First-principles data

HSE06 ΔSCF on r2SCAN+rVV10 geometries gives an F atom (bonded to Nb; accepting an H bond from O; one of 4 alike) of intact adsorbed NbF5 on OH-terminated α-cristobalite SiO2(101) bearing 4.9 single Si–OH groups per square nanometer (coverage 0.61 per nm²) (remark: not checked against measurements) a F 1s CLS (ref. F bonded to Nb in NbF5 gas, heavy-neighbour distance 1.87 Å) of -0.99 eV.
HSE06-D3(BJ)//r2SCAN+rVV10 predicts that the reaction Ni* + 2 F* + Hacac(g) → Ni vacancy + NiF(acac)(g) + HF(g) at a top Ni atom (originally bonded to 5 F) on NiF2(110) slab (1.20 nm² cell) (remark: r2SCAN+rVV10 missed its lab check on which materials etch) has an overall reaction energy, normalized per atom removed of 4.33 eV.
binary-encounter-Bethe (BEB) theory on Hartree-Fock orbitals with an ωB97M-V threshold predicts that gaseous TaF5(C2H4) (name: (ethylene)pentafluorotantalum) (remark: not checked against measurements; Hartree-Fock's electronic state may differ from DFT's) has a rate coefficient for ionization by electron impact (Maxwell–Boltzmann distribution, k_BT_e = 2 eV) of 4.5e-17 m³/s, a rate coefficient for ionization by electron impact (Maxwell–Boltzmann distribution, k_BT_e = 3 eV) of 5.9e-16 m³/s, a rate coefficient for ionization by electron impact (Maxwell–Boltzmann distribution, k_BT_e = 5 eV) of 6.2e-15 m³/s and a rate coefficient for ionization by electron impact (Maxwell–Boltzmann distribution, k_BT_e = 10 eV) of 4.9e-14 m³/s.
r2SCAN-D4//ωB97X-D3(BJ) gives the gas-phase dissociative electron attachment e⁻ + Co(MeCp) → Co⁻ + MeCp (remark: not checked against measurements) a thermochemical threshold E_th(0 K) of 1.80 eV.
PBE0-D3(BJ)//ωB97X-D3(BJ) gives I-atom loss on electron ionization of gaseous TeI2 (products: TeI⁺ + I + 2 e⁻) (remark: not checked against measurements) a thermochemical threshold E_th(0 K) of 9.95 eV.
r2SCAN on r2SCAN+rVV10 geometries gives a Cl atom (in Cl2Ge; bonded to Ge, and to Si of the surface; one of 2 alike) of reacted GeCl4 (split into Cl2Ge (on Si) and 2 × Cl (on Si)) on clean Si(100)-p(2×2) surface with asymmetric dimers (coverage 0.85 per nm²) (remark: other products may be lower) a Cl Bader charge (ground state) of -0.65 e, a Bader charge on core-ionised Cl, counting the hole's positive charge of -0.03 e, an adsorbate Bader electron gain in the core-hole state (overstates charge transfer) of 0.31 and a peak-to-peak variation of the initial-state chlorine 2p3/2 shift among like atoms of 0.12 eV.
r2SCAN+rVV10 gives one Zn atom on free-standing monolayer 1H-MoS2 with one S vacancy in the upper face (at the transition state for passing through) a deformation energy of the sheet of 5.76 eV.
HSE06 on r2SCAN geometries predicts that ZnO:Sc (P63mc, [Sc] = 2.6×10²¹ cm⁻³, 6.25% of Zn sites) (periodic array of neutral dopants, at the undoped r2SCAN lattice, no spin-orbit coupling) (remark: this method missed its lab check) has a Fermi energy referenced to the VBM of 4.118 eV, a blue shift of the absorption edge of 1.842 eV, an optical effective mass of the conduction electrons of 0.537 m0 and an unscreened plasma energy ħω_p of 2.61 eV.
r2SCAN+rVV10 gives hexagonal 4H-DyAlO3 (stress-free, space group P31c) (remark: not checked against measurements; the 4H hexagonal cell's phonons weren't tested) a shortest cell length of 5.258 Å, a middle value of the three lattice constants of 5.258 Å, a length of the longest unit-cell vector of 8.945 Å, a cell volume divided by the number of formula units of 53.54 Å³ and a maximum atomic displacement from ideal positions of 0.67 Å.
LAK on r2SCAN geometries gives an In atom (bonded to 6 O at 2.12 to 2.61 Å) in a-In–Ga–Zn–O with cation ratio In:Ga:Zn = 4:1:1 (defect-free, quenched sample 3) (remark: such values missed their lab check, which had only other elements; a learned potential made the glass; the sign means little, as η is near 1) a nuclear quadrupole interaction constant C_Q(¹¹⁵In) of -155 MHz.
r²SCAN gives an O atom (bonded to 2 In and 2 Zn; 2.75 Å from the defect) at an O vacancy holding one H (charge -1; as H on metal; the missing O was bonded to 4 Zn; nearest metals Zn at 1.3 Å, Zn at 1.7 Å, Zn at 1.7 Å, Zn at 2.8 Å and In at 3.3 Å) in amorphous InZnO_x (In/Zn = 1/3) (remark: such values missed their lab check; a learned potential made the glass; it may ionize in a larger cell; metals trap two of the electrons, and in HSE06 such forms are almost never as stable as charge +1; includes a lasting rearrangement of the glass) a NQCC C_Q for ¹⁷O of -1.87 MHz and a η_Q of 0.57.
ωB97M-V//ωB97X-D3(BJ) gives the gas-phase reaction RhCl(PF3)⁻ → RhCl⁻ + PF3 (remark: not checked against measurements; spin-contaminated) a dissociation energy at 0 K of 3.16 eV.
r²SCAN predicts that Co substituting for Ti in anatase titania in I41/amd, #141 (in its lowest form at each charge) (remark: the supercell may bias an open shell's anisotropy; not checked against measurements) has a min eig(P_ij), elastic dipole tensor, q = -2, E_F − E_VBM = 0 (positive for expansion) of 0.3 eV, an intermediate principal value of the elastic dipole tensor (positive = expansive) for charge state -2, Fermi level at the VBM of 8.1 eV and a largest principal elastic dipole component, q = -2, Fermi level referenced to and set at the VBM (positive sign for lattice dilation) of 8.1 eV.
transition-state theory on r2SCAN+rVV10 gives the reaction SiH2(NEt2)2 → SiH(NEt2)2* + H* (SiH2(NEt2)2 = bis(diethylamino)silane) at a full inhibitor layer of (dimethylamino)trimethylsilane (bound by SiMe3(NMe2) → SiC5H14N* + ½ H2; 2.0 per nm²) on clean (110) facet of Mo (1.54 nm² cell, gas at 10 Pa) (remark: not checked against measurements; from a constrained structure, not a true saddle; the inhibitors move aside, over an unknown barrier; the top may be a constrained point on the way into the layer; with estimated vibrations) a log10 of the net rate per site in s⁻¹ at 150 °C, ignoring competing reactions of -4.1, a log10 of the net rate per site in s⁻¹ at 250 °C, ignoring competing reactions of -3.9 and a log10 of the net rate per site in s⁻¹ at 350 °C, ignoring competing reactions of -3.7.
transition-state theory on r2SCAN+rVV10 predicts that the reaction HfCl4 → HfCl3* + Cl* at a full inhibitor layer of pentanenitrile (bound by BuCN → C5H8N* + ½ H2; 2.5 per nm²), less one molecule per cell, on clean (0001) facet of Ru (1.57 nm² cell, gas at 10 Pa) (remark: not checked against measurements; other bonds change too; the product can fall back, so it assumes a further step that takes 1 s; with estimated vibrations) has a log10 of the net rate per site in s⁻¹ at 150 °C, ignoring competing reactions of -1.3, a log10 of the net rate per site in s⁻¹ at 250 °C, ignoring competing reactions of -0.9 and a log10 of the net rate per site in s⁻¹ at 350 °C, ignoring competing reactions of -0.7.
rev-vdW-DF2 on r2SCAN+rVV10 geometries gives unsupported single-layer h-BN containing one B monovacancy (V_B) with a single Ar atom on it (remark: r2SCAN+rVV10 missed its lab check on the few such cases measured; partly strain, at r2SCAN+rVV10's lattice constant) a saddle-point energy for passage through the sheet, referenced to the gas phase of 5.12 eV and an activation energy for permeation from the physisorbed state of 5.22 eV.
r2SCAN+rVV10 on rescaled rev-vdW-DF2 geometries predicts that the Al-terminated RuAl(100) slab with Si substituted at one Al site 2.8 Å below the surface (remark: the same calculation in rev-vdW-DF2 missed its lab check on pure metals) has an E_f(Si_Al) with respect to solid Si and Al of -0.20 eV and an E_seg (vs. equivalent site 5.8 Å deep, negative when this site is preferred) of 0.22 eV.
r²SCAN predicts that a Rh interstitial in monoclinic hafnia in P21/c, #14 (net spin 1 μB at charge +4 and 0 μB at charge +3) (remark: an unsure charge correction; one charge would lose its carrier to a band; the host also self-traps holes; such barriers missed their lab check, and real ones can be far lower) has a classical hole capture barrier at charge +3 from the configuration coordinate diagram of 0.28 eV.
PBEsol (partly with r2SCAN force constants) + T-matrix and Boltzmann transport predicts that Sn substituting for Ge in zinc-blende GeSi in F-43m, #216 (ordered model, neutral, 1e20 defects/cm³) (remark: the same calculation in r2SCAN missed its lab check; the real, disordered material conducts heat much less well) has a thermal conductivity (lattice part, 200 K) of 94.0 W/(m·K), a thermal conductivity (lattice part, 400 K) of 50.0 W/(m·K) and a thermal conductivity (lattice part, 600 K) of 34.7 W/(m·K).
LAK on r2SCAN geometries gives a Ga atom (bonded to 4 O; 3.83 Å from the defect) at an O vacancy (charge 0; the missing O was bonded to 1 Ga and 3 Zn; nearest metals Ga at 1.4 Å, Zn at 1.7 Å, Zn at 2.0 Å, Zn at 2.2 Å and In at 2.9 Å) in a-In–Ga–Zn–O with cation ratio In:Ga:Zn = 1:1:2 (remark: such values missed their lab check; a learned potential made the glass) a ⁷¹Ga NMR quadrupolar coupling parameter C_Q of -13.7 MHz.
r2SCAN+rVV10 predicts that one H2O molecule in InGaZnO4 (amorphous) (at one cell's lowest site, centred 2.05 Å from the nearest atom of the undisturbed glass, closest contact H to O 1.31 Å) (remark: not checked against measurements; a learned potential made the glass; bonds of the glass change; for the intact gas, which may also react with the glass) has an insertion energy (from the gas phase, negative when bound) of -0.46 eV and a zero-point energy correction to the solution energy of 0.09 eV.
r2SCAN-D4/SMD//B3LYP-D4 predicts that Si-H bond cleavage in Si(GeH3)(SiH3)(OH)-H (SiGe cluster model) by aqueous HF2⁻ (3 further explicit waters, etchant at 1 mol/L, associative path) (remark: this method missed its lab check) has a Gibbs free energy of association of the separated reactants into the reactant complex at 25 °C of 14.2 kJ/mol, a ΔG of TS1 for Si-F bond formation at 25 °C with respect to the separate reactants of 42.8 kJ/mol, a relative Gibbs energy of the intermediate adduct (25 °C, separated reactants taken as zero) of 34.4 kJ/mol, a Gibbs free energy of TS2 (Si–H bond cleavage with H transfer) relative to the separated reactants at 25 °C of 37.4 kJ/mol and a free energy of the product complex with respect to the isolated reactants at 25 °C of -68.8 kJ/mol.
CCSD(T)//PBE0-D3(BJ) predicts that the gas-phase reaction [BMe2(NH2)]2 → 2 BMe2(NH2) (remark: not checked against measurements) has a dissociation enthalpy ΔH at 298 K of 49.4 kJ/mol.
transition-state theory on ωB97M-V//r2SCAN+rVV10 gives tricarbonyl(trimethylenemethane)ruthenium adsorbed on a full inhibitor layer of acetic acid (bound by AcOH + OH* → C2H3O2* + H2O; 3.9 per nm²) on amorphous Ta2O5 with 4.7×10¹⁴ OH/cm² (1.27 nm² cell) (remark: not checked against measurements; one patch of a glass that a learned potential made; the slab has a lower form; with estimated vibrations) an Arrhenius desorption activation energy of the intact molecule at 250 °C of 0.83 eV, a log10(k_des/s⁻¹) for molecular desorption at 150 °C of 7.7, a log10(k_des/s⁻¹) for molecular desorption at 250 °C of 9.6 and a log10(k_des/s⁻¹) for molecular desorption at 350 °C of 10.9.